Computed values

Crystal & System & Theory & Remark & A_iso(²⁹Si) [MHz] & Axial spin-dipolar term b of the ²⁹Si A-tensor (A∥ = a_iso + 2b) [MHz] \\
\hline
Si & vacancy–O complex (V(Si)–Oᵢ), charge +1, spin 1/2, about C2v symmetry, nucleus: Si with 4 Si at 2.35 Å, 3.86 Å from the atom with the most spin, mean of 2 alike & r2SCAN on HSE06 geometries & the isotropic part lacks core polarization & -7.92 & 0.86 \\